Simulation summary

At the Boltzmann equation in r2SCAN+U+rVV10 level, Ca₂V₃O₈ in C2/m, #12 (remark: without scattering by spins) shows a κ_lat along the lowest-conductivity axis (T = 300 K, BTE, r²SCAN+U) of 6.08 W m-1 K-1, a r2SCAN+U Boltzmann-transport phonon thermal conductivity anisotropy factor (highest/lowest direction) at room temperature of 1.19, a κl,avg (300 K, phonon BTE, r2SCAN+U) of 6.50 W m-1 K-1 and an orientationally averaged lattice contribution to the thermal conductivity for a crystallite size of 50 nm at room temperature (vdW-corrected r2SCAN+U) of 3.9 W m-1 K-1.
According to Boltzmann equation in r2SCAN+U+rVV10, MnHfCl₆ in P3̄1c, #163 (remark: without scattering by spins) has a κ_lat along the lowest-conductivity axis (T = 300 K, BTE, r²SCAN+U) of 0.59 W m-1 K-1, a κL,max/κL,min (300 K, r2SCAN+U+vdW) of 3 and a κl,avg (300 K, phonon BTE, r2SCAN+U) of 1.37 W m-1 K-1.
At the Boltzmann equation in r2SCAN+U level, Mg₄VO₅ in I4/m, #87 (remark: without scattering by spins) shows a κ_lat along the lowest-conductivity axis (T = 300 K, BTE, r²SCAN+U) of 33.13 W m-1 K-1 and a κl,avg (300 K, phonon BTE, r2SCAN+U) of 33.58 W m-1 K-1.
According to Boltzmann equation in r2SCAN+U+rVV10, Ni₂(TeO₃)Cl₂ in P2₁/m, #11 (remark: without scattering by spins) has a κ_lat along the lowest-conductivity axis (T = 300 K, BTE, r²SCAN+U) of 1.86 W m-1 K-1, a r2SCAN+U Boltzmann-transport phonon thermal conductivity anisotropy factor (highest/lowest direction) at room temperature of 2.73 and an average κL at room temperature (r2SCAN+U+vdW) of 3.85 W m-1 K-1.
At the Boltzmann equation in r2SCAN+U+rVV10 level, zinc blende CoO (remark: without scattering by spins) shows a κ_lat along the lowest-conductivity axis (T = 300 K, BTE, r²SCAN+U) of 68.66 W m-1 K-1, a r2SCAN+U Boltzmann-transport phonon thermal conductivity anisotropy factor (highest/lowest direction) at room temperature of 1.00 and an average κL at room temperature (r2SCAN+U+vdW) of 68.7 W m-1 K-1.